Calculated properties

Rh7ScCa2P3 (I-4m2)
functional: r²SCAN
average QTAIM charge of Ca: 1.41 e
average QTAIM charge of Sc: 1.64 e
average QTAIM charge of Rh: -0.49 e
average QTAIM charge of P: -0.34 e

RbKThBr6 (P-31c)
functional: r2SCAN+rVV10
average QTAIM charge of Rb: 0.87 e
average QTAIM charge of K: 0.85 e
average QTAIM charge of Th: 2.47 e
average QTAIM charge of Br: -0.70 e